| Compound | Case | Functional | Remark | Result |
|---|---|---|---|---|
| amorphous Al2O3 surface with OH at an areal density of 7.2 nm⁻² | surface O atom (bonded to 3 Al; accepting an H bond from O; 2.9 Å below the adsorbate-free surface's top heavy atom) beside reacted CF3COOH (split into C2F3O2 (on Al) and H (on O)), surface concentration Γ = 0.90 nm⁻² | PBEsol ΔSCF on r2SCAN+rVV10 geometries | its lab check passed, but had no case like this; one small patch, and a learned potential made the glass; the surface is metastable, as it has a lower form; other products may be lower | core-level O 1s binding energy (from the vacuum level of the adsorbate-free surface, calibrated to one measured line) 536.33 eV; core-level O 1s binding-energy shift (relative to the substrate's own line) 0.29 eV |
| clean monoclinic HfO2(001) slab | O atom (bonded to H and C, and to 2 Hf of the surface; donating an H bond to O) of intact adsorbed MeOH, surface concentration Γ = 0.95 nm⁻² | HSE06 ΔSCF on r2SCAN+rVV10 geometries | its lab check passed, but had no case like this; the surface is metastable, as it has a lower form; at best metastable, as a reacted form is lower | core-level O 1s binding energy (from the vacuum level of the adsorbate-free surface, calibrated to one measured line) 539.41 eV; core-level O 1s binding-energy shift (relative to the substrate's own line) 3.36 eV |
| α-cristobalite SiO2 (101) with silanol number αOH = 4.9 nm⁻² (single silanols) | O atom (in C3H9O3Si; bonded to 2 O) of the adsorbed product of the step O-SiMe3* + O3 → O-SiMe2(CH2-OOOH)* (earlier: SiMe3(NMe2) binds at O-H and loses NMe2 as HNMe2), surface concentration Γ = 0.61 nm⁻² | HSE06 ΔSCF on r2SCAN+rVV10 geometries | its lab check passed, but had no case like this; the product may have lower forms; less sure, as electrons probably drifted into a level that the hole pulls down | core-level O 1s binding energy (from the vacuum level of the adsorbate-free surface, calibrated to one measured line) 540.69 eV; core-level O 1s binding-energy shift (relative to the substrate's own line) 2.74 eV |
| bare MgO(100) | O atom (in C5H7O2; bonded to C, and to Mg of the surface; accepting an H bond from O; one of 2 alike) of reacted acetylacetone (enol) (split into C5H7O2 (on Mg) and H (on O)), coverage 0.71 per nm² | r2SCAN ΔSCF on r2SCAN+rVV10 geometries | other products may be lower | core-level O 1s binding energy (from the vacuum level of the adsorbate-free surface, calibrated to one measured line) 535.47 eV; core-level O 1s binding-energy shift (relative to the substrate's own line) 1.60 eV; initial-state part of the O 1s shift (relative to the substrate's own line) 1.33 eV; final-state (screening) part of the O 1s shift (relative to the substrate's own line) 0.27 eV |
| Si(100)-(2×1), with one H on each dimer atom | O atom (in CH3O2; bonded to C, and to Si of the surface) of reacted HCOOH (turned into CH3O2 (with H from the slab, on Si)), coverage 0.85 per nm² | r2SCAN ΔSCF on r2SCAN+rVV10 geometries | other products may be lower | core-level O 1s binding energy (from the vacuum level of the adsorbate-free surface, calibrated to one measured line) 536.49 eV |
| uncovered (0001) face of ruthenium | O atom (bonded to S, and to Ru of the surface; one of 2 alike) of intact adsorbed MeSO3H, surface concentration Γ = 0.99 nm⁻² | r2SCAN ΔSCF on r2SCAN+rVV10 geometries | its lab check passed, but had no case like this; at best metastable, as a reacted form is lower | core-level O 1s binding energy (from the Fermi level, calibrated to one measured line) 532.82 eV |
| amorphous InGaZnO4 with 6.9 OH per nm² | surface O atom (bonded to H and Ga, and to Sn of the adsorbate; 0.8 Å below the adsorbate-free surface's top heavy atom) beside reacted Sn(NMe2)4 (turned into C8H25N4Sn (with H from the slab, on Ga and O)), coverage 0.86 per nm² | PBEsol ΔSCF on r2SCAN+rVV10 geometries | its lab check passed, but had no case like this; one small patch, and a learned potential made the glass; the surface is metastable, as it has a lower form; other products may be lower | core-level O 1s binding energy (from the vacuum level of the adsorbate-free surface, calibrated to one measured line) 536.87 eV; core-level O 1s binding-energy shift (relative to the substrate's own line) 2.23 eV |
| O-covered Mo(110) (0.50 ML, threefold sites, 2×1) | O atom (in C6H15O3Si; bonded to C and Si; one of 2 alike) of reacted Si(OEt)4 (split into C6H15O3Si (on Mo and O) and C2H5O (on Mo)), surface concentration Γ = 0.89 nm⁻² | r2SCAN ΔSCF on r2SCAN+rVV10 geometries | its lab check passed, but had no case like this; other products may be lower; the hole is probably overscreened in this small cell | core-level O 1s binding energy (from the Fermi level, calibrated to one measured line) 532.56 eV |